crystal	case	theory	ionization energy of occupied level 1, counted from the highest, degenerate levels grouped [eV]	ionization energy of occupied level 2, counted from the highest, degenerate levels grouped [eV]	ionization energy of occupied level 3, counted from the highest, degenerate levels grouped [eV]	ionization energy of occupied level 4, counted from the highest, degenerate levels grouped [eV]	ionization energy of occupied level 5, counted from the highest, degenerate levels grouped [eV]	ionization energy of occupied level 6, counted from the highest, degenerate levels grouped [eV]
gaseous Si(CH2SiMe3)(OMe)3	name: trimethoxy(trimethylsilylmethyl)silane	G0W0@ωB97X-D3(BJ)//ωB97X-D3(BJ)	10.2	10.6	10.7	10.8	10.8	11.1